{"compound": "LiAuCuIn", "space_group": "F-43m", "system": "(110) surface, 8.8 Å film", "method": "GGA-PBEsol", "avg. NN distance rNN [Å]": 2.654, "geometric slab thickness excluding atomic radii [Å]": 8.263, "shortest nearest-neighbor distance [Å]": 2.598}